Simulation summary

r²SCAN on r²SCAN+rVV10 geometries gives a surface Al atom (bonded to 4 O, and to N of the adsorbate; 1.7 Å below the adsorbate-free surface's top heavy atom) beside intact adsorbed trimethyl(pyrrolidino)silane on non-crystalline Al$_2$O$_3$ carrying 7.2 OH per nm² of surface (coverage = 0.90/nm2) (remark: one small patch, and a learned potential made the glass; the surface is metastable, as it has a lower form; a bond of the surface opens) an initial-state Bader charge of Al (no core hole) of 2.51 e and an atoms-in-molecules (AIM) charge on Al with the core vacancy present and its charge counted of 2.88 e. r²SCAN on r²SCAN+rVV10 geometries gives an Al atom (in CH5AlN; bonded to N and C, and to 2 N of the surface) of the adsorbed product of the step N-AlMe2* + NH3 → N-AlMe(NH2)* + CH4 (earlier: AlMe3 monomer binds at N-H and loses Me as CH4) on AlN (10$\bar{1}$0) face with all top aluminum sites singly occupied by NH$_2$ and all top nitrogen sites singly occupied by hydrogen (coverage = 1.08/nm2) (remark: the product may have lower forms) an initial-state Bader charge of Al (no core hole) of 2.38 e, an atoms-in-molecules (AIM) charge on Al with the core vacancy present and its charge counted of 2.61 e and an increase in the adsorbate's Bader electron population with the core hole (an overestimate of the charge transfer) of 0.39.